First-principles data

Compound, System, Functional, Remark, Result
"Cu (111), bare", "reaction HfCpCl3 → Hf(C5H5)Cl2* + Cl* (HfCpCl3 = trichloro(cyclopentadienyl)hafnium), surface cell area 0.88 nm²", optB88-vdW//r2SCAN+rVV10, not checked against measurements, "final-state energy with products adsorbed, relative to reactants at infinite separation -0.83 eV"
Si(001) surface with a 2×1 surface unit cell and H termination, "reaction PH3(g) + H* → PH2* + H2(g) (exchange with a surface group; the two bonds swap partners) at a surface Ge atom next to Si, 2.36 nm² supercell", ωB97M-V//r2SCAN+rVV10, not checked against measurements, "Ea (relative to the adsorbed state) 2.61 eV; apparent barrier referenced to separated reactants 2.33 eV; energy barrier of the reverse surface reaction, from adsorbed products 2.61 eV; overall activation energy, largest rise from any state to a later one, with desorption included 2.61 eV"